DFT results

* AuCd₂GaTe₄ [No. 121]: rSCAN (remark: doubtful: it includes the strain energy of another functional's geometry) formation energy from the elements -0.41 eV/atom
* K₂Se₅Sn₂Te [No. 1]: DFT-PBEsol (remark: doubtful: it relaxed to a cell whose proportions differ from the given one's by over 8%) formation energy from the elements -0.60 eV/atom
* Cr2Mn3Al [P4/mmm]: MACE-MPA-0 (machine-learned potential) formation energy from the elements -0.15 eV/atom
* Co4Si [I4/m]: AM05 (remark: doubtful: it includes the strain energy of another functional's geometry) formation energy from the elements -0.26 eV/atom
* O₄RbSe [No. 2]: DFT-PBEsol formation energy from the elements -1.00 eV/atom
* CuMg₂Ni [No. 225]: RPA@r²SCAN formation energy from the elements -0.10 eV/atom
* AlGa₆LaN₈ [No. 111]: WC formation energy from the elements -0.84 eV/atom
* Al4P2AsSb [Amm2]: DFT-PBEsol formation energy from the elements -0.38 eV/atom
* MnPt₅ [No. 65]: rev-vdW-DF2 (remark: doubtful: it includes the strain energy of another functional's geometry) formation energy from the elements -0.21 eV/atom
* HfPV [No. 189]: vdW-DF (remark: doubtful: it includes the strain energy of another functional's geometry) formation energy from the elements -0.86 eV/atom
* HfLiSc₂ [No. 123]: DFT-r2SCAN formation energy from the elements 0.08 eV/atom
* Si₂VW₂ [No. 127]: DFT-PBEsol formation energy from the elements -0.20 eV/atom
* CdSi [No. 63]: r²SCAN+SOC formation energy from the elements 0.28 eV/atom
* IrPtTi₄ [No. 123]: DFT-HSE06 formation energy from the elements -0.82 eV/atom
* Mg3ZnN [Pm-3m]: PBEsol+D3(BJ) (remark: doubtful: it includes the strain energy of another functional's geometry) formation energy from the elements -0.38 eV/atom
* Cs2SeI4 [I4/mmm]: optB88-vdW formation energy from the elements -1.22 eV/atom
* WZrGe2 [P-6m2]: PET-OMAD-S (machine-learned potential) (remark: doubtful: it relaxed to a cell whose proportions differ from the given one's by over 8%) formation energy from the elements -0.23 eV/atom
* InGa5Sb4As2 [P1]: DFT-HSE06 formation energy from the elements -0.28 eV/atom
* Au₂BaZn₂ [No. 139]: PET-OMAD-S (machine-learned potential) formation energy from the elements -0.46 eV/atom
* Cu₂InS₃ScTe [No. 1]: DFT-HSE06 (remark: doubtful: it includes the strain energy of another functional's geometry) formation energy from the elements -0.87 eV/atom
* CoPbSn [No. 46]: DFT (LDA) formation energy from the elements 0.05 eV/atom
* Y4GaAs5 [Imm2]: AM05 (remark: doubtful: it includes the strain energy of another functional's geometry) formation energy from the elements -0.75 eV/atom
* KAlSe2 [R-3m]: AM05 (remark: doubtful: it includes the strain energy of another functional's geometry) formation energy from the elements -1.00 eV/atom
* Cu₂HgIn₂S₂Se₃ [No. 8]: PET-OMAD-S (machine-learned potential) formation energy from the elements -0.39 eV/atom
* ICl (iodine monochloride) [No. 14]: DFT (LDA) formation energy from the elements -0.69 eV/atom; vs experimental value: formation enthalpy = -35 kJ/mol, or -0.181 eV/atom (monoclinic)
* As₃BiS₂Te₄ [No. 160]: HSE06+D3(BJ) formation energy from the elements -0.08 eV/atom
* Ga7N3As4 [R3]: PET-OMat-S (machine-learned potential) formation energy from the elements -0.22 eV/atom
* Ge₂Ir₃Mn₃Mo₃Si [No. 44]: DFT-PBEsol (remark: doubtful) formation energy from the elements -0.26 eV/atom
* B₄Mn₃ [No. 71]: RPA@PBEsol (remark: doubtful: it includes the strain energy of another functional's geometry) formation energy from the elements -0.37 eV/atom; vs experimental value: formation enthalpy = -236.4 kJ/mol, or -0.35 eV/atom (orthorhombic, 298 K)
* AlO₃Si [No. 162]: rev-vdW-DF2 (remark: doubtful: it includes the strain energy of another functional's geometry) formation energy from the elements -2.90 eV/atom
* Be₂S₄SeZn₃ [No. 119]: DFT-HSE06 formation energy from the elements -0.99 eV/atom
* CaMg₄Sn₂SrZn₂ [No. 38]: DFT-HSE06 formation energy from the elements -0.33 eV/atom